Computed values

## CuGaCl4 (space group I-4, tetragonal)
LMBJ results
calculated band gap: 2.69 eV

## InGa5As6 (space group P-4m2, tetragonal)
r2SCAN results
min. optical phonon freq. at Γ (imag. as negative): 48.13 cm-1
mean phonon thermal conductivity κph at a temperature of 300 K: 22.80 W m⁻¹ K⁻¹
lattice thermal conductivity κ⊥ (normal to c) at 300 K: 25.71 W m⁻¹ K⁻¹
c-axis lattice thermal conductivity at 300 K: 16.96 W m⁻¹ K⁻¹
average κL at 300 K (isotopically pure): 23.11 W m⁻¹ K⁻¹

## GaAl2BAs4 (space group Pmm2, orthorhombic)
PBEsol results
remark: doubtful
mean clamped-ion dielectric constant: 11.72
mean phonon thermal conductivity κph at a temperature of 300 K: 28.81 W m⁻¹ K⁻¹
average κL at 300 K (isotopically pure): 29.16 W m⁻¹ K⁻¹
static refractive index n(0) averaged over directions: 3.424

## PbAlBHfSe6 (space group R3, rhombohedral)
PBEsol results
bulk modulus K: 36 GPa

## famatinite-type Cu3AsSe4, uniaxial strain ∥ [001]: +1.6%
r2SCAN results
min. optical phonon freq. at Γ (imag. as negative): 63.62 cm-1

## Na2SiS3 (space group Cmc21, orthorhombic)
r2SCAN results
remark: without LO-TO splitting
highest-frequency Γ mode without LO–TO splitting: 580 cm-1

## HfSnSe2Te2 (space group C2/m, monoclinic), (100) biaxial strain, ε = -1%
r2SCAN+D3(BJ) results
remark: doubtful: it relaxed to a cell whose proportions differ from the given one's by over 8%
volume: 29.5 Å3/atom

## BaSrAuZn (space group R3m, rhombohedral)
r2SCAN results
formation energy per atom: -0.49 eV atom⁻¹

## BiSbS2Te (space group P2/m, monoclinic)
r2SCAN+D3(BJ) results
remark: doubtful
direction-averaged hole mass mh (harmonic mean): 0.602 m_e

## Sn2PbGeSe2Te2 (space group Pm, monoclinic), under biaxial strain of +1.6% in the (001) plane, other dimensions fixed
rVV10 results
min. optical phonon freq. at Γ (imag. as negative): 17.26 cm-1

## Heusler VRu2Si, under an applied pressure of 10 GPa
r2SCAN results
remark: not the ground state
magnetization M: 0.25 μB per atom

## ordered Mo3Ge0.5Si0.5 (space group Pm-3, cubic)
HSE06 results
formation energy per atom: -0.25 eV atom⁻¹

## Al2CS (space group P-4m2, tetragonal)
PET-OMat-S (machine-learned potential) results
bulk modulus K: 112 GPa

## Zr3TiNb2N6 (space group C2/m)
HSE06 results
DOS near EF (about ±0.4 eV): 0.295 states/eV per atom
frequency of the highest optical mode at Γ in the computed cell: 596.4 cm-1
ΔE_mix vs. P4/mmm ZrNbN2 and P4/mmm ZrTiN2: -17.66 meV atom⁻¹

## L12 TiIr3, (111) biaxial strain, ε = -2%
WC results
calculated band gap: 0.00 eV

## ScPdCdZn (space group F-43m)
mBEEF results
calculated band gap: 0.00 eV

## LaMnSbO6 (space group P312, trigonal), under biaxial strain of -3% in the (10-10) plane, other dimensions fixed
mTASK results
maximum local spin moment: 3.085 Bohr magnetons

## BaSr3O4 (space group Pm-3m), +1% biaxial strain in the (001) plane
LDA+SOC results
min. optical phonon freq. at Γ (imag. as negative): 53.42 cm-1

## ZB indium phosphide
r2SCAN+D3(BJ)-ATM results
calculated smallest valence-to-conduction band gap at the same k-point: 1.092 eV
observed: band gap 1.3 eV (300 K)

## Ga3AlN3As (space group Pm), +2.4% biaxial strain in the (001) plane
SevenNet-0 (machine-learned potential) results
min. optical phonon freq. at Γ (imag. as negative): 76.28 cm-1

## MgCN2 (magnesium cyanamide) (space group C2/m, monoclinic)
LDA results
volume: 10.6 Å3/atom

## LiIrTe2 (space group P-3m1, trigonal)
r2SCAN results
remark: without LO-TO splitting
highest-frequency Γ mode without LO–TO splitting: 250 cm-1

## ZrRuCoGa (space group F-43m, cubic)
PBEsol results
remark: doubtful
EPC constant λ: 0.037
electron mean free path λ (300 K): 44.79 nm

## LaCeIr2Ga6 (space group Amm2, orthorhombic)
r2SCAN results
a-axis lattice constant: 6.069 Å
unit cell dimension b: 6.074 Å
c: 10.55 Å
ρ_calc: 9.240 g/cc
⟨dNN⟩: 2.597 Å
shortest La–X distance (X in the first shell): 3.192 Å

## Ti2VB6 (space group P6/mmm, hexagonal)
PBEsol results
min. optical phonon freq. at Γ (imag. as negative): 314.2 cm-1
phonon-limited in-plane resistivity ρab at 300 K: 6.384 uOhm cm
ρph(300 K) along c: 6.162 uOhm cm
EPC constant λ: 0.219
electron mean free path λ (300 K): 16.77 nm

## MgHg2O3 (space group Immm)
PBEsol results
volume: 12.9 Å3/atom

## Al4PAs3 (space group P3m1)
r2SCAN results
calculated smallest valence-to-conduction band gap at the same k-point: 2.325 eV

## Ba2H2Br3Cl (space group Pm, monoclinic)
PET-OMat-S (machine-learned potential) results
bulk modulus K: 25 GPa

## CsRb2As (space group Fm-3m, cubic)
PET-OMat-S (machine-learned potential) results
formation energy per atom: -0.22 eV atom⁻¹

## Ti3Co2Ga3 (space group P-62m, hexagonal)
HSE06 results
min. optical phonon freq. at Γ (imag. as negative): 123.4 cm-1

## In6P5As (space group Pmm2, orthorhombic)
PBEsol results
min. optical phonon freq. at Γ (imag. as negative): 44.11 cm-1
mean phonon thermal conductivity κph at a temperature of 300 K: 33.89 W m⁻¹ K⁻¹
average κL at 300 K (isotopically pure): 34.03 W m⁻¹ K⁻¹

## ZrNiAuAl (space group P-6m2, hexagonal)
OFR2 results
remark: doubtful: it includes the strain energy of another functional's geometry
formation energy per atom: -0.62 eV atom⁻¹